[hybrid DFT (HSE06)] interstitial H near the interface of Si0.5Ge0.5 on Si(001) with the Si0.5Ge0.5 coherently strained, d = 4.1 Å into Si from interface 1, 2-fold Si coordination for q = +1, 1-fold for q = -1 (remark: one site in one model; shallow levels aren't counted): most stable defect charge state with the Fermi energy at the valence-band maximum of Si0.5Ge0.5 = 1 e, stable charge q at the Si0.5Ge0.5 conduction-band edge Fermi level position = -1 e
[DFT (r2SCAN)] interstitial H defect in the near-interface region of a HfO2/SiO2/Si0.5Ge0.5(001) stack with the Si0.5Ge0.5 strained to match Si, 0.3 Å into the Si0.5Ge0.5 from interface 1, the upper (001) face of Si0.5Ge0.5 against SiO2, bonded to 1 Ge + 1 Si at charge +1, bonded to 1 Si at charge -1 (remark: one site in one model; shallow levels aren't counted): most stable defect charge state with the Fermi energy at the valence-band maximum of Si0.5Ge0.5 = 1 e, stable charge q at the Si0.5Ge0.5 conduction-band edge Fermi level position = -1 e
[hybrid DFT (HSE06)] SiO2/Si0.5Ge0.5(001) strained to Si, Si dangling bond (backed by two Si and one Ge, a centre of the Pb family) with B in place of the Si near the interface, located in Si0.5Ge0.5, interface 1 at a distance of 0.9 Å (remark: one site in one model; shallow levels aren't counted): most stable defect charge state with the Fermi energy at the valence-band maximum of Si0.5Ge0.5 = 0.00 e, stable charge q at the Si0.5Ge0.5 conduction-band edge Fermi level position = -1 e